Calculated properties

Q: What does HSE06@PBE give for Cd3ZnSe4 (P-43m)?
A: The theoretical bandgap energy is 1.43 eV.

Task: estimate the DFT (r2SCAN) result for a neutral Zr-on-vanadium antisite (Zr(V)) in cubic Laves phase ZrV2 (supercell of 24 atoms).
Answer: D(E) averaged from about 0.4 eV below to about 0.4 eV above EF 1.619 states/eV per atom